Simulation summary

crystal  space group  system  method  remark  result
interstitial C near SiO2 on the (0001)/(000-1) faces of 4H-SiC, model 3  -  5.0 Å into amorphous SiO2 from interface 2 (C face, (000-1), of 4H-SiC), bonded to 1 O + 1 Si at charge +2 and to 1 O + 2 Si at charge -2  HISS  one site in one model; includes a wider rearrangement of the stack; the defect moves or rebonds away from this site; the same calculation in HSE06 missed its lab check  effective correlation energy U (charge -1) 1.16 eV
diamond cubic Si  Fd-3m  Sn on Si's site next to interstitial Co, charge +1, spin 1, about C2v symmetry, nucleus: Si with 3 Si at 2.34 to 2.37 Å, 1 Co at 2.49 Å and 1 Sn at 2.57 Å, 2.49 Å from the atom with the most spin, mean of 2 alike  PBEsol on HSE06 geometries  the isotropic part lacks core polarization  isotropic ²⁹Si hyperfine coupling a -5.82 MHz; axial ²⁹Si hyperfine coupling b (A∥ = a + 2b) 2.20 MHz
first transition state in the aqueous cleavage of the Si-N bond of Si(SiH3)(NH2)2-NHSiH3 (a cluster model of silicon-rich nitride) by HF with H3O⁺  -  3 further explicit waters, etchant at 1 mol/L, its parts already together, associative path; at this point: Si-O forms  B3LYP-D4/C-PCM  -  Si-N distance (bond to the leaving group) 1.697 Å; magnitude of the imaginary frequency 54 cm-1; Si-O distance (forming bond) 2.476 Å; angle between the forming bond and the bond to the leaving group 84 degrees
isolated slab of 6 cation layers cleaved from bulk Fm-3m fluorite CeO2 parallel to (100)  -  29 Å² surface cell with 1 O chemisorbed on each side of the slab in a peroxide configuration  PBEsol on r²SCAN+rVV10 geometries  not checked against measurements  surface energy (mean of both faces, relative to the crystal and free O2 at 0 K) 1.38 J/m²; energy relative to the bulk cubic (fluorite, Fm-3m) phase and free O2 at 0 K 422.1 meV per cation; energy change from the bare film (per O added as a peroxide, taking up O2, negative if favorable) -0.480 eV; magnitude of the difference between its faces' vacuum levels 0.00 eV
AlN  -  complex formed by Ti at the Al position and C at the N position, q = -1, S = 1/2, approximate Cs symmetry  HSE06 hybrid DFT  -  net spin on all the Al atoms 0.07 electrons; net spin on all the C atoms -0.02 electrons; net spin on all the N atoms 0.10 electrons; net spin on all the Ti atoms 0.86 electrons
amorphous InGaO_x (In/Ga = 1/5)  -  O atom (bonded to 3 Ga at 1.87 to 1.94 Å), defect-free quenched configuration #3  r2SCAN meta-GGA  such values missed their lab check; a learned potential made the glass  quadrupole coupling C_Q of ¹⁷O 6.55 MHz; field-gradient asymmetry η 0.49
O vacancy near the interface of SiO2 on the polar faces of Al0.25Ga0.75N  -  1.0 Å into amorphous SiO2 from interface 1 (metal-polar Al0.25Ga0.75N(0001)/SiO2), site bonded to 1 Al and 1 Si  HSE06 hybrid DFT  one site in one model; this method missed its lab check  isotropic Si-29 hyperfine coupling of the atom with the most spin (charge state +1) -497.4 MHz
dissociation of adsorbed CH3CH2I into adsorbed CH3CHI and H on Cl-precovered Rh(111) (6.0 Cl atoms per nm²)  -  surface cell area 1.01 nm²  RPBE//rev-vdW-DF2  -  activation barrier from the adsorbed reactant 1.46 eV; reverse activation barrier from the separately adsorbed products 0.61 eV